Simulation summary

According to r2SCAN ΔSCF on r2SCAN+rVV10 geometries, a surface Hf atom (bonded to 6 O, and to O of the adsorbate; 1.1 Å below the adsorbate-free surface's top heavy atom) beside intact adsorbed H2O on bare (001) surface of monoclinic HfO2 (adsorption density 0.95 nm⁻²) (remark: its lab check passed, but had no case like this; the surface is metastable, as it has a lower form; at best metastable, as a reacted form is lower; less sure for a transition metal in a compound) has a binding energy offset of the hafnium 4f7/2 photoemission peak from the substrate's own peak of 0.14 eV, an initial-state contribution to the substrate-referenced hafnium 4f7/2 binding-energy shift of -0.02 eV and a final-state contribution to the Hf 4f7/2 core-level shift relative to the substrate peak of 0.16 eV.
According to PBEsol ΔSCF on r2SCAN+rVV10 geometries, a Hf atom (bonded to 4 Cl, and to O of the surface) of intact adsorbed HfCl4 on (OH + H)/Si0.5Ge0.5(100) (Si–OH and Ge–H on each dimer, alternate sides of the row) (adsorption density 0.82 nm⁻²) (remark: not checked against measurements; one random arrangement of the alloy; less sure, as electrons probably drifted into a level that the hole pulls down; less sure for a transition metal in a compound) has a Hf 4f7/2 core-level shift with respect to Hf bound to 4 Cl atoms in gaseous HfCl4 of -2.08 eV.
According to HSE06 ΔSCF on r2SCAN+rVV10 geometries, a Hf atom (in C9H24HfN3; bonded to 3 N, and to 3 O of the surface) of the adsorbed product of the step O-H* + Hf(NEtMe)4 → O-Hf(NEtMe)3* + HNEtMe on (-111) face of monoclinic-phase ZrO2 hydroxylated to 2.3 terminal and 2.3 bridging OH nm⁻² with 2.3 coadsorbed H2O nm⁻² (adsorption density 0.75 nm⁻²) (remark: not checked against measurements; the product may have lower forms; less sure for a transition metal in a compound) has a ΔE_B(Hf 4f7/2) relative to Hf with 4 N nearest neighbors in gas-phase Hf(NEtMe)4 of 0.38 eV.
At the PBEsol ΔSCF on r2SCAN+rVV10 geometries level, a Hf atom (in C6H16HfN2; bonded to 2 N, and to 3 O of the surface) of the adsorbed product of the step O-H* + O-Hf(NEtMe)3* → (O)2Hf(NEtMe)2* + HNEtMe (earlier: Hf(NEtMe)4 binds at O-H and loses NEtMe as HNEtMe) on a-InGaZnO4 with OH coverage of 6.9 nm⁻² (adsorption density 0.86 nm⁻²) (remark: not checked against measurements; one small patch, and a learned potential made the glass; the surface is metastable, as it has a lower form; the product may have lower forms; less sure for a transition metal in a compound) shows a ΔE_B(Hf 4f7/2) relative to Hf with 4 N nearest neighbors in gas-phase Hf(NEtMe)4 of 0.45 eV.
At the PBEsol ΔSCF on r2SCAN+rVV10 geometries level, a Hf atom (in Cl3H5HfN3Ti; bonded to 3 N, and to 3 N of the surface) of the adsorbed product of the step Hf-N-H* + TiCl4 → Hf-N-TiCl3* + HCl (earlier: HfCl4 binds at N-H and loses Cl as HCl, then NH3 replaces the grafted group's Cl with NH2, releasing HCl (three times)) on β-Si3N4(0001) surface with 6.0 NH2 and 6.0 NH groups per nm² (adsorption density 0.67 nm⁻²) (remark: not checked against measurements; the product may have lower forms; less sure for a transition metal in a compound) shows a Hf 4f7/2 core-level shift with respect to Hf bound to 4 Cl atoms in gaseous HfCl4 of -4.67 eV.
At the PBEsol ΔSCF on r2SCAN+rVV10 geometries level, a Hf atom (in C4H12HfN2; bonded to 2 N, and to 3 O of the surface) of the adsorbed product of the step O-H* + O-Hf(NMe2)3* → (O)2Hf(NMe2)2* + HNMe2 (earlier: Hf(NMe2)4 binds at O-H and loses NMe2 as HNMe2) on a-Ta2O5 with OH coverage of 4.7 nm⁻² (adsorption density 0.79 nm⁻²) (remark: not checked against measurements; one small patch, and a learned potential made the glass; the surface is metastable, as it has a lower form; the product may have lower forms; less sure for a transition metal in a compound) shows a ΔBE(Hf 4f7/2) vs. Hf bound to 4 N in Hf(NMe2)4(g) of 0.26 eV.
According to r2SCAN ΔSCF on r2SCAN+rVV10 geometries, a Hf atom (in a molecule with no bond to the surface; bonded to 4 N) of intact adsorbed Hf(NEt2)4 on low-cristobalite SiO2 (101) facet carrying trimethylsilyloxy groups at 2.4/nm² and OH at 2.4/nm² (adsorption density 0.61 nm⁻²) (remark: not checked against measurements; one of several forms of this termination; less sure for a transition metal in a compound) has a core-level Hf 4f7/2 binding-energy shift (relative to Hf bonded to 4 N in gaseous Hf(NEt2)4) of -0.60 eV, an initial-state part of the Hf 4f7/2 shift (relative to Hf bonded to 4 N in gaseous Hf(NEt2)4) of -0.08 eV and a final-state (screening) part of the Hf 4f7/2 shift (relative to Hf bonded to 4 N in gaseous Hf(NEt2)4) of -0.52 eV.
At the r2SCAN ΔSCF on r2SCAN+rVV10 geometries level, a Hf atom (in Cl2Hf; bonded to 2 Cl, and to 3 O of the surface) of the adsorbed product of the step O-H* + O-HfCl3* → (O)2HfCl2* + HCl (earlier: HfCl4 binds at O-H and loses Cl as HCl) on hydroxylated α-Al2O3(0001) surface with 15.3 bridging OH groups per nm² (adsorption density 0.73 nm⁻²) (remark: not checked against measurements; the product may have lower forms; less sure for a transition metal in a compound) shows a Hf 4f7/2 core-level shift with respect to Hf bound to 4 Cl atoms in gaseous HfCl4 of -3.57 eV, a Hf 4f7/2 initial-state shift vs. Hf bound to 4 Cl in HfCl4(g) of -2.78 eV and a final-state contribution to the Hf 4f7/2 core-level shift relative to Hf bonded to 4 Cl in gas-phase HfCl4 of -0.79 eV.
According to r2SCAN ΔSCF on r2SCAN+rVV10 geometries, a Hf atom (in C6H18HfN3; bonded to 3 N, and to 2 O of the surface) of the adsorbed product of the step O-H* + Hf(NMe2)4 → O-Hf(NMe2)3* + HNMe2 on hydroxylated ZnO(10-10) surface of wurtzite with 3.0 terminal OH, 3.0 bridging OH and 3.0 H2O molecules per nm² (adsorption density 0.75 nm⁻²) (remark: not checked against measurements; the product may have lower forms; less sure for a transition metal in a compound) has a ΔBE(Hf 4f7/2) vs. Hf bound to 4 N in Hf(NMe2)4(g) of -0.29 eV, a Hf 4f7/2 core-level shift, initial-state term, relative to Hf with 4 N neighbors in gaseous Hf[N(CH3)2]4 of 0.42 eV and a screening contribution to the Hf 4f7/2 binding-energy shift relative to gas-phase tetrakis(dimethylamido)hafnium (Hf bonded to 4 N) of -0.71 eV.
At the r2SCAN ΔSCF on r2SCAN+rVV10 geometries level, a Hf atom (in C8H25HfN4; bonded to 4 N, and to 2 F of the surface) of reacted Hf(NMe2)4 (turned into C8H25HfN4 (with H from the slab, on F)) on GaN(10-10), with one F on each top Ga and one H on each top N (adsorption density 1.01 nm⁻²) (remark: not checked against measurements; other products may be lower; less sure for a transition metal in a compound) shows a ΔBE(Hf 4f7/2) vs. Hf bound to 4 N in Hf(NMe2)4(g) of 1.64 eV, a Hf 4f7/2 core-level shift, initial-state term, relative to Hf with 4 N neighbors in gaseous Hf[N(CH3)2]4 of 2.44 eV and a screening contribution to the Hf 4f7/2 binding-energy shift relative to gas-phase tetrakis(dimethylamido)hafnium (Hf bonded to 4 N) of -0.80 eV.